crystal; symmetry; case; theory; remark; result
Mg at the Ru(0001)/Ta-terminated WC-type TaN(0001) coincidence interface; -; solute at its lowest-energy site, one per 1.01 nm², with TaN strained 2.2% and 2.2% to fit a 16:13 surface-cell match at 13.9° rotation; r²SCAN; an idealized interface, with no sites tried inside the TaN; "shortest Mg-Ru distance from the solute 2.65 Å; Bader charge of the Mg solute 1.60 e; Voronoi volume of the Mg solute 14.3 Å³"
breaking of the Y-O bond in a cluster model of Y2O3, YCl2(H2O)-OY(OH)2(H2O), on reaction with HF2⁻ in the aqueous phase; -; plus 3 explicit H2O, etchant conc. 1 M, route beginning with attachment of the incoming group to the metal; ωB97M-V/C-PCM//B3LYP-D4; "this method missed its lab check; includes the metal's uptake of water; the metal may hold too few waters; forms with a further bridge, which can be much lower, were left out"; Gibbs energy of the second transition state relative to the separated reactants (Y-F forms, 25 °C) -202.2 kJ/mol
a-InZnO (In:Zn = 5:1); -; "In atom (bonded to 5 O; 2.86 Å from the defect) at an O vacancy (charge +2; the missing O was bonded to 2 In and 1 Zn; nearest metals Zn at 2.3 Å, In at 2.5 Å, In at 2.9 Å, Zn at 3.2 Å and In at 3.2 Å)"; HSE06 on r2SCAN geometries; "such values missed their lab check, which had only other elements; a learned potential made the glass"; quadrupole coupling C_Q of ¹¹⁵In 363 MHz
a-InZnO (In:Zn = 2:1); -; "In atom (bonded to 6 O; 3.76 Å from the defect) at an O vacancy holding one H (charge +1; as H on metal; the missing O was bonded to 3 In; nearest metals In at 2.1 Å, In at 2.2 Å, In at 2.5 Å, Zn at 3.1 Å and Zn at 3.1 Å)"; HSE06 on r2SCAN geometries; "such values missed their lab check, which had only other elements; a learned potential made the glass"; quadrupole coupling C_Q of ¹¹⁵In 212 MHz
an O vacancy with added NH near the interface of amorphous HfO2 on amorphous In2O3; -; 5.4 Å into the amorphous HfO2 from interface 1; HISS; "one site in one model; a metastable level in HSE06; the passivant doesn't stay bonded at the defect; the defect moves or rebonds away from this site; a nearby site is lower; a lower state of another sort isn't counted; includes a wider rearrangement of the stack; its depth differs with its charge; the same calculation in HSE06 missed its lab check"; transition level above valence band of amorphous In2O3 (+3/+2) 1.90 eV
the reaction Pt(MeCp)(CH3)3(g) + 3/8 CH3OH(g) → Pt(s) + cyclo[C(CH2)CHCHCHCH](g) + 3/2 C2H2(g) + 3/8 CO(g) + 17/4 H2(g); -; -; r2SCAN+rVV10//rev-vdW-DF2; this method missed its lab check, putting depositions too far uphill; "electronic reaction energy 6.08 eV; reaction free energy with each gas at 1 bar (200 °C) 1.57 eV; reaction free energy with each gas at 1 bar (300 °C) 0.84 eV; reaction free energy with each gas at 1 bar (400 °C) 0.10 eV"
amorphous indium gallium zinc oxide with an atomic ratio of In:Ga:Zn = 4:1:1; -; "O atom (bonded to 4 In; 2.75 Å from the defect) at an O vacancy (charge 0; the missing O was bonded to 4 In; nearest metals In at 1.6 Å, In at 1.9 Å, In at 2.0 Å, In at 2.7 Å and In at 3.6 Å)"; r²SCAN; "such values missed their lab check; a learned potential made the glass"; "quadrupole coupling C_Q of ¹⁷O -3.02 MHz; field-gradient asymmetry η 0.74"
reaction Co(CH2CHCH2)(CO)3* → Co(CH2CHCH2)(CO)2* + CO* on Co/Si-terminated CoSi(100) precovered with 2.6 N(CH3)2 per nm²; -; cell cross-section 1.56 nm^2; rev-vdW-DF2; "this method missed its lab check on clean surfaces' barriers; an adsorbed state may be short-lived"; activation barrier from the adsorbed reactant 0.15 eV
β-Ga2O3; C2/m; Fe on Ga's site next to Zn on Ga's site, charge +1, spin 3/2, on the Ga site with 4 O at a mean 1.84 Å and the Ga site with 6 O at a mean 2.00 Å, about C1 symmetry, nucleus: Fe with 6 O at 1.72 to 2.00 Å, part of the defect and with the most spin; DD-PBE0 on HSE06 geometries; the ground state is unsure; net spin on the atom (in its Voronoi cell) 2.796 electrons
GaAs; F-43m; interstitial F at the Ga core of the Lomer edge dislocation, Burgers vector 1/2⟨110⟩, line along ⟨110⟩, glide plane (001), core structure: 5/7 ring, one defect per 16.0 Å of line; HSE06 on r2SCAN geometries; "the same calculation in r2SCAN missed its lab check in Si; includes the potential of a charged line, which depends on the cell; the crystal between the cell's cores is strongly sheared"; binding energy to the dislocation (positive if they attract, Fermi level 47% of the way up the gap, charge +1 at the core and -1 in the bulk) 1.96 eV
RuOF4* dissociation to RuOF3* + F* on CH3/Ru(0001) with 5.9 CH3 species/nm²; -; cell cross-section 1.02 nm^2; rev-vdW-DF2; "this method missed its lab check on clean surfaces' barriers; the saddle has no imaginary mode on a rigid slab; any barrier to entering the layer is left out"; energy of the transition state relative to the gas-phase reactant -3.95 eV
RuCp2 adsorbed on fluorinated rutile GeO2(110), with 5.6 terminal F and 5.6 bridging F per nm²; -; undissociated, 0.93 molecules/nm²; r2SCAN+rVV10; the gap nearly closes, so it's sensitive to the cell and method; "net Bader charge on the adsorbate 0.49 e; vacuum level shift on adsorption -2.32 eV; magnitude of the adsorbate's Hirshfeld spin moment 0.45 μB"
Si4O5N2 layer on Si(001); -; Si dangling bond (backed by three Si, a model of the Pb1 centre) with added CH3 near the interface, 1.1 Å from interface 2 on the Si side; HISS; "one site in one model; the site was built around H, so may be tight; a lower structure may be missing; its depth differs with its charge; not checked against measurements"; "passivation reaction energy (negative if exothermic) exchanging atoms with graphite and H2 molecules (Fermi level at mid-gap of Si) -0.71 eV; passivation reaction energy (negative if exothermic) from CH4, releasing 1/2 H2 (Fermi level at mid-gap of Si) 0.75 eV"
hexagonal La2O3; P-3m1; Zn on La's site, charge 0, spin 1/2, about Cs symmetry, nucleus: La with 7 O at 2.34 to 2.79 Å, 2.75 Å from the atom with the most spin, mean of 2 alike; DD-PBE0 on HSE06 geometries; "a lower, rearranged state exists; the isotropic part lacks core polarization"; "isotropic ¹³⁹La hyperfine coupling a -14.6 MHz; axial ¹³⁹La hyperfine coupling b (A∥ = a + 2b) -1.04 MHz"
the gas-phase ligand exchange SiH2I2 + Al(C2H5)3 → SiH2ICH2CH3 + Al(C2H5)2I; -; -; PW6B95-D3(BJ)//ωB97X-D3(BJ); not checked against measurements; reaction enthalpy at 298 K -102.5 kJ/mol
surface step RhCl(PF3)2* + Al* → Rh(PF3)2* + AlCl* on the (211) face of rhodium; -; -; r2SCAN+rVV10//rev-vdW-DF2; "the same calculation in rev-vdW-DF2 missed its lab check; a bond is so stretched that an adsorbate may be little more than its pieces; the barrier may be far too high, as the path may not begin at the reactant's lowest pose; the path may not begin at the reactant's pose; the slab's lower magnetic state isn't used; further bonds break past the saddle"; activation barrier from the separately adsorbed reactants 0.79 eV
product complex of the gas-phase reaction Ru(cyclo[CHCHCHCHN])(EtCp) + Si(OH)3(Si(OH)3) → Ru(Si(OH)3)(EtCp) + Si(OH)3(cyclo[NCHCHCHCH]); -; "singlet; second reactant: a molecular model of an oxygen vacancy, which is an Si-Si bond; surface modeled: silica"; ωB97X-D3(BJ); -; "Ru-N distance (bond that the reaction breaks) 3.04 Å; Ru-N Mayer bond order (bond that the reaction breaks) 0.00; Si-Si distance (bond that the reaction breaks) 3.79 Å; Si-Si Mayer bond order (bond that the reaction breaks) 0.00; Ru-Si distance (bond that the reaction forms) 2.32 Å; Ru-Si Mayer bond order (bond that the reaction forms) 0.98"
gaseous methanethiol (MeSH); -; S atom (bonded to H and C), isolated molecular species; CCSD(T) with a fixed core hole on r2SCAN+rVV10 geometries; -; core-level S 2p3/2 binding-energy shift (relative to S bonded to 2 H in gaseous H2S) -0.71 eV
AB-type thermal ALD of NiSi (A = Ni(TMEDA)Cl2, B = SiH2I2) on the Ni,Si-terminated NiSi(111) surface; -; doses: 10 Pa for 2 s then 100 Pa for 10 s, with 5 s purges, tmeda: tetramethylethylenediamine; a mean-field microkinetic model on r2SCAN+rVV10//rev-vdW-DF2 (worse than guessing on published processes); "this model missed its lab check; growth from the precursor alone may be false; the model has no sink for the precursor's carbon, so any that stays limits growth; some by-products' volatility is assumed; the precursor may be bound too weakly, as this method favours another spin; self-limited growth, off the film's composition; the amount may depend on the film's assumed reach"; "net Ni growth per cycle (300 °C) 5.2 atoms/nm²; net Si growth per cycle (300 °C) 3.4 atoms/nm²"
trimethylsilylated amorphous SiO2 (2.1 OSiMe3 and 2.1 OH per nm²); -; one impact of a neutral 25 eV Ar atom, impinging normally, impact parameters 1.65 Å (H, 1.5 Å above the top) and 0.92 Å (O, 1.2 Å below the top), slab 0 K, at the peak-force instant for the projectile; r²SCAN; "not checked against measurements; one trajectory, not a mean; a learned potential made the glass"; potential energy (relative to the slab at rest and the projectile far away) 6.90 eV
Pd2Si (palladium silicide); P-62m; vacancy-assisted Fe migration, on the Pd sublattice, in a pair with one Pd vacancy; r²SCAN; -; "Bader charge of Fe (at the transition state) 0.42 e; magnetic moment of Fe (at the transition state) 2.45 μB; relaxation volume (at the transition state) 1.3 Å³; shortest Fe-Si distance (at the transition state) 2.39 Å; shortest Fe-Pd distance (at the transition state) 2.73 Å"
F-terminated monoclinic HfO2(001) (7.6 bridging F/nm²); -; "surface Hf atom (bonded to 4 O and 2 F, and to N of the adsorbate; 1.0 Å below the adsorbate-free surface's top heavy atom) beside intact adsorbed NH3, adsorbate coverage of 0.95 per nm²"; r2SCAN ΔSCF on r2SCAN+rVV10 geometries; "its lab check passed, but had no case like this; one of several forms of this termination; the surface is metastable, as it has a lower form; its calibration, in a metal, may not carry over; less sure for a transition metal in a compound"; core-level Hf 4f7/2 binding energy (from the vacuum level of the adsorbate-free surface, calibrated to one measured line) 22.61 eV
GaN(0001), with NH2 on three in four of the top Ga atoms and NH3 on the rest, after adsorbing 5.7 HF per nm²; -; reaction HF(g) → HF(surface, split or whole), 1.05 nm² cell; RPBE//r2SCAN+rVV10; "not checked against measurements; the polar slab has an unscreened field"; "mean reaction energy (from zero up to this coverage) -1.25 eV; mean reaction energy (from 3.8 per nm² up to this coverage) -1.03 eV"
amorphous In-Ga-Zn oxide (In:Ga:Zn = 1:3:2); -; "Zn atom (bonded to 5 O; 2.56 Å from the defect) at interstitial H (charge -1; as a hydroxyl; nearest metals Ga at 2.5 Å, Zn at 2.5 Å, Zn at 2.6 Å, Ga at 2.7 Å and In at 2.9 Å)"; r²SCAN; "not checked against measurements; a learned potential made the glass; metals trap two of the electrons, and in HSE06 such forms are almost never as stable as charge +1; includes a lasting rearrangement of the glass; without the cell's charged background, about 0.2 eV higher per unit of positive charge; with the core hole its sign may differ"; "initial-state Zn 1s binding-energy shift (relative to its element's mean in the defect-free film) -0.20 eV; initial-state Zn 1s binding-energy shift (relative to the same atom without the defect) 0.12 eV"